Calculated properties

melt-quenched amorphous InGaZnO<sub>4</sub> (quench rate 3 K/ps), Zn atom (neighbours O at 1.93, 1.99 and 2.00 Å; H at 1.66 Å; nearest metal Zn at 2.58 Å; 1.66 Å from the defect) at an O vacancy holding one H (charge -1; as H on metal; the missing O was bonded to 1 In, 1 Ga and 1 Zn; nearest metals In at 1.7 Å, Ga at 1.8 Å, Zn at 2.1 Å, Zn at 2.8 Å and Ga at 3.1 Å)
functional: DFT-r2SCAN
remark: such values missed their lab check; a learned potential made the glass; metals trap two of the electrons, and in HSE06 such forms are almost never as stable as charge +1
C_Q(⁶⁷Zn): 14.7 MHz
EFG asymmetry parameter η: 0.48